DFT results

Compound & Case & Method & Remark & 0 K bond dissociation energy [eV] \\
\hline
the gas-phase dissociation InH3(PMe3) → InH2(PMe3) + H & - & PBE0-D3(BJ)//ωB97X-D3(BJ) & not checked against measurements & 2.99 \\
the gas-phase dissociation POCl → PCl + O & - & PBE0-D3(BJ)//ωB97X-D3(BJ) & not checked against measurements & 6.27 \\
gas-phase dissociation InH(OtBu) → In(OtBu) + H & - & r2SCAN-D4//ωB97X-D3(BJ) & not checked against measurements & 1.04 \\
gas-phase dissociation TaCl4(OtBu) → TaCl3(OtBu) + Cl & - & ωB97M-V//ωB97X-D3(BJ) & not checked against measurements & 3.86 \\
gas-phase dissociation SiCl2(OiPr) → SiCl(OiPr) + Cl & - & B2GP-PLYP-D3(BJ)//ωB97X-D3(BJ) & not checked against measurements & 2.69 \\
TiF(NH₃) → Ti(NH₃) + F (gas phase) & - & CCSD(T)//ωB97X-D3(BJ) & not checked against measurements; a ground state's spin is unsure & 6.01 \\
gas-phase dissociation Mn(EtCp)2 → Mn(EtCp) + EtCp & - & ωB97M-V//ωB97X-D3(BJ) & not checked against measurements; a ground state's spin is unsure & 3.14 \\
gas-phase dissociation 4-MeOC6H4NH2 → C6H6NO (SMILES Nc1ccc([O])cc1) + CH3 & parent molecule: 4-methoxyaniline & r2SCAN-D4//ωB97X-D3(BJ) & not checked against measurements & 2.06 \\
gas-phase dissociation CuF(dmap) → Cu(dmap) + F & dmap: 1-dimethylamino-2-propoxo & B2GP-PLYP-D3(BJ)//ωB97X-D3(BJ) & not checked against measurements & 3.93 \\
gas-phase dissociation CoMe → Co + CH3 & - & CCSD(T)//ωB97X-D3(BJ) & not checked against measurements; spin-contaminated & 2.55 \\
gas-phase dissociation AlCl(OiPr) → AlCl + OiPr & - & PBE0-D3(BJ)//ωB97X-D3(BJ) & not checked against measurements & 2.84 \\
SiFCl₃ → SiFCl₂ + Cl (gas phase) & - & PBE0-D3(BJ)//ωB97X-D3(BJ) & not checked against measurements & 4.68 \\
SbH₂(SH) → SbH(SH) + H (gas phase) & - & ωB97M-V//ωB97X-D3(BJ) & not checked against measurements & 2.64 \\
gas-phase dissociation Te(iPr)Cl → TeCl + iPr & - & B2GP-PLYP-D3(BJ)//ωB97X-D3(BJ) & not checked against measurements & 2.10 \\
gas-phase dissociation Rh(CNMe) → Rh + CNMe & CNMe: methyl isocyanide & CCSD(T)//ωB97X-D3(BJ) & not checked against measurements; some of this molecule's thresholds have a large triples correction; a ground state's spin is unsure; an atom's spin-orbit lowering may be too small & 2.15 \\
InH₃(PH₃) → InH₂(PH₃) + H (gas phase) & - & PBE0-D3(BJ)//ωB97X-D3(BJ) & not checked against measurements & 2.96 \\
OsOCl → OsCl + O (gas phase) & - & r2SCAN-D4//ωB97X-D3(BJ) & not checked against measurements & 6.30 \\
gas-phase dissociation SiMe(NH2)3 → SiMe(NH2)2 + NH2 & - & r2SCAN-D4//ωB97X-D3(BJ) & not checked against measurements & 4.46 \\
the gas-phase dissociation RuCl3Br → RuCl3 + Br & - & PBE0-D3(BJ)//ωB97X-D3(BJ) & not checked against measurements; a ground state's spin is unsure & 1.98 \\
CF₂BrI → CFBrI + F (gas phase) & - & B2GP-PLYP-D3(BJ)//ωB97X-D3(BJ) & not checked against measurements & 4.67 \\
the gas-phase dissociation SiH3(SiMe3) → SiH2(SiMe3) + H & - & PBE0-D3(BJ)//ωB97X-D3(BJ) & not checked against measurements & 3.56 \\
the gas-phase dissociation MoH2F3 → MoHF3 + H & - & CCSD(T)//ωB97X-D3(BJ) & not checked against measurements & 1.77 \\
the gas-phase dissociation 1,4-C6H4F2 → C6H3F2 (SMILES Fc1[c]cc(F)cc1) + H & parent molecule: 1,4-difluorobenzene & B2GP-PLYP-D3(BJ)//ωB97X-D3(BJ) & not checked against measurements & 4.91 \\
gas-phase diatomic IBr dissociating to I + Br & - & PBE0-D3(BJ)//ωB97X-D3(BJ) & not checked against measurements & 1.80 \\
the gas-phase dissociation Pt(MeCp)Me3 → Pt(MeCp)Me2 + CH3 & - & PBE0-D3(BJ)//ωB97X-D3(BJ) & not checked against measurements & 2.17 \\
PdO₂ → PdO + O (gas phase) & - & r2SCAN-D4//ωB97X-D3(BJ) & not checked against measurements; a ground state's spin is unsure & 3.27 \\
loss of C₂H₄ from AuCl(C₂H₄) to give AuCl in the gas phase & - & CCSD(T)//ωB97X-D3(BJ) & not checked against measurements & 2.07 \\
gas-phase dissociation Hf(CH2SiMe3)Cl3 → Hf(CH2SiMe3)Cl2 + Cl & - & r2SCAN-D4//ωB97X-D3(BJ) & not checked against measurements & 5.40 \\
the gas-phase dissociation SiH3(nPr) → SiH3 + nPr & - & ωB97M-V//ωB97X-D3(BJ) & not checked against measurements & 3.64 \\
gas-phase dissociation In(allyl)Me → In(allyl) + CH3 & - & r2SCAN-D4//ωB97X-D3(BJ) & not checked against measurements; a structure keeps a stray imaginary mode & 0.72 \\
gas-phase dissociation PH2(NHtBu) → PH(NHtBu) + H & - & CCSD(T)//ωB97X-D3(BJ) & not checked against measurements & 3.18 \\
gas-phase dissociation In(C5Me5)Me → In(C5Me5) + CH3 & - & ωB97M-V//ωB97X-D3(BJ) & not checked against measurements & 0.33 \\